Calculated properties

1. MoNi12In3 (P4/mmm): r²SCAN mean Mo Bader volume 12.8 Å^3, mean Ni Bader volume 11.8 Å^3, mean In Bader volume 14.1 Å^3